A neutral vacant S site (VS) (site 3 of 4) in lead tin sulfide (PbSnS2) in C2/m (48-atom cell, from the pure elements) was studied in optB88-vdW (remark: doubtful: it includes the strain energy of another functional's geometry), where its defect formation energy equals 2.54 eV.
A neutral Ta antisite on the Nb site (TaNb) (site 2 of 3) in tantalum niobium phosphide (TaNb3P4) in Cm (24-atom cell, from the pure elements) was studied in MS2 (remark: doubtful: it includes the strain energy of another functional's geometry), where its defect formation energy equals 0.14 eV.
Within DFT (PBEsol), a neutral vacant Ta site (VTa) (6-fold site) in barium tantalum oxide (Ba2Ta5O9) in P4/mmm (32-atom cell, from the pure elements) is found to have a defect formation energy of 4.83 eV.
Within PET-MAD-S 1.6 (machine-learned potential), a neutral W-on-Nb antisite in TaNbW2C3 in R3m (28-atom cell, from the pure elements) is found to have a defect formation energy of 0.98 eV.
A neutral Zr self-interstitial (Zr_i) in hafnium zirconium nitride (Hf3ZrN2) in P-3m1 (36-atom cell, from the pure elements) was studied in hybrid DFT (HSE06) (remark: doubtful: it includes the strain energy of another functional's geometry), where its defect formation energy equals 6.63 eV.
Within PET-OMat-S (machine-learned potential), a neutral Y vacancy in Y3NiGa3Si2 in P31m (27-atom cell, from the pure elements) is found to have a defect formation energy of 3.16 eV.
The neutral H interstitial (H_i) in Ge9Si in I-4 (40-atom cell, Si-rich) was studied in WC (remark: doubtful: it includes the strain energy of another functional's geometry), where its defect formation energy equals 1.32 eV.
A neutral vacant Pt site (VPt) (next to 4 Ga and 8 Pt) in intermetallic HfPt6Ga in P4/mmm (32-atom cell, from the pure elements) was studied in hybrid DFT (HSE06) (remark: doubtful: it includes the strain energy of another functional's geometry), where its defect formation energy equals 1.54 eV.
Within DFT (PBEsol), a neutral vacant Se site (VSe) (site 2 of 2) in Y4CNSe2 in P2/m (32-atom cell, from the pure elements) is found to have a defect formation energy of 3.91 eV.
Within WC, the neutral Li interstitial (Li_i) in In2Cd3GeO8 in Cm (28-atom cell, from the pure elements) (remark: doubtful: it includes the strain energy of another functional's geometry) is found to have a defect formation energy of -1.27 eV.
A neutral Ag-on-Se antisite in SrScAgSeTe2 in Cmcm (36-atom cell, from the pure elements) was studied in BLYP, where its defect formation energy equals 2.78 eV.
Within DFT (r2SCAN), a neutral vacant W site (VW) in lithium iron tungsten oxide (LiFeW2O8) in C2/c (48-atom cell, from the pure elements) (remark: not the ground state) is found to have a defect formation energy of 14.45 eV.